HSE12 gives Mg₄Hg₂Se₄TeS in Cm (remark: doubtful) a directional harmonic mean hole mass ⟨1/mh*⟩⁻¹ of 0.382 m₀.

HLE16 gives Mg2SiGeP3Bi in P1 a directional harmonic mean hole mass ⟨1/mh*⟩⁻¹ of 0.336 m₀.

r2SCAN predicts that K2Pd3Se4 in Fmmm (remark: doubtful) has a directional harmonic mean hole mass ⟨1/mh*⟩⁻¹ of 0.920 m₀.

PBEsol gives KRhS₂ in P-3m1 a directional harmonic mean hole mass ⟨1/mh*⟩⁻¹ of 1.255 m₀, a G_Hill of 37.66 GPa, a VRH Young's modulus of 96.31 GPa, a second-order elastic constant C11 of 140.8 GPa and a second-order elastic constant C12 of 53.55 GPa.